| Formula | Space group | Functional | Result | measured |
|---|---|---|---|---|
| MgAl2S4 (magnesium thioaluminate) | Pmn21 | r²SCAN | net spin moment 0.00 μB/atom | - |
| Cs2O (cesium oxide) | P42/nmc | GGA-PBE | ρ_calc 4.60 g/cm³; formation energy ΔEcp relative to the most competing phases 79 meV atom⁻¹; cohesive energy Ec 2.42 eV/atom | Cs2O (R-3m): cohesive energy 2.5 eV per atom; Cs2O (anti-CdCl2 type, R-3m): density 4.71 g/cm³ (powder, calculated from measured lattice constants, X-ray density) |